## In at the Σ13 (431)[-111] symmetric tilt grain boundary in bcc Mo, solute swapped for a Mo atom 1.7 Å from the plane of the boundary, one per 1.01 nm² of boundary area
DFT-r2SCAN results
remark: this method missed its lab check
segregation energy from substitutional solution in bulk molybdenum (negative when the solute is bound): -0.14 eV